Within r2SCAN with HSE06's shift, amorphous germanium-antimony-tellurium (30 at.% Ge, 18 at.% Sb and 52 at.% Te) (remark: a learned potential made the glass) is found to have a refractive index at 1550 nm of 5.119.
amorphous silicon-tellurium (44 at.% Si and 56 at.% Te) was studied in r2SCAN with HSE06's shift (remark: a learned potential made the glass), where its refractive index at 1550 nm equals 3.007.
Within r2SCAN with HSE06's shift, amorphous germanium-antimony-selenium (29 at.% Ge, 11 at.% Sb and 60 at.% Se) (remark: a learned potential made the glass) is found to have a refractive index at 1550 nm of 2.918.
amorphous germanium-selenium-sulfur (8 at.% Ge, 77 at.% Se and 15 at.% S) was studied in r2SCAN with HSE06's shift (remark: a learned potential made the glass), where its refractive index at 1550 nm equals 2.510.
amorphous germanium-antimony-tellurium (50 at.% Ge, 6 at.% Sb and 44 at.% Te) was studied in r2SCAN with HSE06's shift (remark: a learned potential made the glass), where its refractive index at 1550 nm equals 4.956.
Within r2SCAN with HSE06's shift, amorphous gallium-germanium-tellurium-sulfur (17 at.% Ga, 10 at.% Ge, 43 at.% Te and 30 at.% S) (remark: a learned potential made the glass) is found to have a refractive index at 1550 nm of 3.255.
Within r2SCAN with HSE06's shift, amorphous germanium-arsenic-tellurium-selenium (21 at.% Ge, 21 at.% As, 9 at.% Te and 49 at.% Se) (remark: a learned potential made the glass) is found to have a refractive index at 1550 nm of 2.851.
amorphous germanium-tellurium-selenium (15 at.% Ge, 50 at.% Te and 35 at.% Se) was studied in r2SCAN with HSE06's shift (remark: a learned potential made the glass), where its refractive index at 1550 nm equals 3.505.
Within r2SCAN with HSE06's shift, amorphous indium-germanium-selenium (11 at.% In, 26 at.% Ge and 63 at.% Se) (remark: a learned potential made the glass) is found to have a refractive index at 1550 nm of 2.657.
Within r2SCAN with HSE06's shift, amorphous Ge30Sb24As15Se31 (remark: a learned potential made the glass) is found to have a refractive index at 1550 nm of 4.342.
Within r2SCAN with HSE06's shift, amorphous germanium-arsenic-selenium (26 at.% Ge, 15 at.% As and 59 at.% Se) (remark: a learned potential made the glass) is found to have a refractive index at 1550 nm of 2.680.
amorphous Sb25Ge8Te40S27 was studied in r2SCAN with HSE06's shift (remark: a learned potential made the glass), where its refractive index at 1550 nm equals 3.714.
Within r2SCAN with HSE06's shift, amorphous antimony-tellurium (16 at.% Sb and 84 at.% Te) (remark: a learned potential made the glass) is found to have a refractive index at 1550 nm of 5.145.
Within r2SCAN with HSE06's shift, amorphous germanium-arsenic-tellurium (44 at.% Ge, 20 at.% As and 36 at.% Te) (remark: a learned potential made the glass) is found to have a refractive index at 1550 nm of 4.519.
Within r2SCAN with HSE06's shift, amorphous germanium-tellurium-sulfur (47 at.% Ge, 5 at.% Te and 48 at.% S) (remark: a learned potential made the glass) is found to have a refractive index at 1550 nm of 3.154.
amorphous Sb36As32Se32 was studied in r2SCAN with HSE06's shift (remark: a learned potential made the glass), where its refractive index at 1550 nm equals 4.449.
Within r2SCAN with HSE06's shift, amorphous germanium-antimony-phosphorus-selenium (23 at.% Ge, 31 at.% Sb, 7 at.% P and 39 at.% Se) (remark: a learned potential made the glass) is found to have a refractive index at 1550 nm of 4.314.
amorphous Ge26Se45S18Te11 was studied in r2SCAN with HSE06's shift (remark: a learned potential made the glass), where its refractive index at 1550 nm equals 2.465.
amorphous indium-arsenic-antimony-selenium (14 at.% In, 25 at.% As, 10 at.% Sb and 51 at.% Se) was studied in r2SCAN with HSE06's shift (remark: a learned potential made the glass), where its refractive index at 1550 nm equals 3.124.
Within r2SCAN with HSE06's shift, amorphous As36Ge27Te37 (remark: a learned potential made the glass) is found to have a refractive index at 1550 nm of 4.353.
amorphous arsenic-selenium (37 at.% As and 63 at.% Se) was studied in r2SCAN with HSE06's shift (remark: a learned potential made the glass), where its refractive index at 1550 nm equals 2.799.
amorphous Ge46Se54 was studied in r2SCAN with HSE06's shift (remark: a learned potential made the glass), where its refractive index at 1550 nm equals 3.219.
Within r2SCAN with HSE06's shift, amorphous Ge31Sb12Se57 (remark: a learned potential made the glass) is found to have a refractive index at 1550 nm of 3.107.
amorphous arsenic-selenium-sulfur (5 at.% As, 10 at.% Se and 85 at.% S) was studied in r2SCAN with HSE06's shift (remark: a learned potential made the glass), where its refractive index at 1550 nm equals 2.129.
Within r2SCAN with HSE06's shift, amorphous gallium-germanium-tellurium (19 at.% Ga, 14 at.% Ge and 67 at.% Te) (remark: a learned potential made the glass) is found to have a refractive index at 1550 nm of 4.037.
amorphous Sn8Se92 was studied in r2SCAN with HSE06's shift (remark: a learned potential made the glass), where its refractive index at 1550 nm equals 2.691.
Within r2SCAN with HSE06's shift, amorphous arsenic-tellurium-sulfur (7 at.% As, 38 at.% Te and 55 at.% S) (remark: a learned potential made the glass) is found to have a refractive index at 1550 nm of 3.394.
Within r2SCAN with HSE06's shift, amorphous arsenic-selenium-sulfur (37 at.% As, 24 at.% Se and 39 at.% S) (remark: a learned potential made the glass) is found to have a refractive index at 1550 nm of 2.571.
amorphous indium-tellurium-selenium-sulfur (12 at.% In, 71 at.% Te, 6 at.% Se and 11 at.% S) was studied in r2SCAN with HSE06's shift (remark: a learned potential made the glass), where its refractive index at 1550 nm equals 4.430.
amorphous gallium-selenium (7 at.% Ga and 93 at.% Se) was studied in r2SCAN with HSE06's shift (remark: a learned potential made the glass), where its refractive index at 1550 nm equals 2.707.
Within r2SCAN with HSE06's shift, amorphous germanium-antimony-tellurium-sulfur (16 at.% Ge, 5 at.% Sb, 71 at.% Te and 8 at.% S) (remark: a learned potential made the glass) is found to have a refractive index at 1550 nm of 4.267.
amorphous silicon-tellurium-sulfur (30 at.% Si, 34 at.% Te and 36 at.% S) was studied in r2SCAN with HSE06's shift (remark: a learned potential made the glass), where its refractive index at 1550 nm equals 2.305.